Computed values

diffusion of the pair of substitutional S and a vacancy on Cu sites along the (211) twin boundary in θ-CuAl2 was studied in r2SCAN (remark: not checked against measurements; the defect's lowest form includes an antisite, and might come apart), where its E_segr vs the same defect in bulk CuAl₂ (<0 = bound) equals -0.80 eV.